formula; system; functional; remark; result
Cl absorbed interstitially beneath the Al-terminated (110) surface of γ-phase TiAl; indices of the four-atom cell, 1.5 Cl atoms/nm², most stable site 2.15 to 5 Å deep; rev-vdW-DF2; metastable, as a structure with a displaced host atom lies lower; "height of the chlorine atom over the uppermost atoms of the pristine surface -5.41 angstrom; d_min(Cl–Al) 2.15 angstrom; d_min(Cl–Ti) 2.31 angstrom; Bader charge on Cl -1.31 e"
Cl adsorbed on Ru(10-11); 1.5 × 10¹⁴ Cl atoms/cm², lowest-energy position; rev-vdW-DF2; -; "height of the chlorine atom over the uppermost atoms of the pristine surface 1.79 angstrom; d_min(Cl–Ru) 2.43 angstrom; Bader charge on Cl -0.42 e"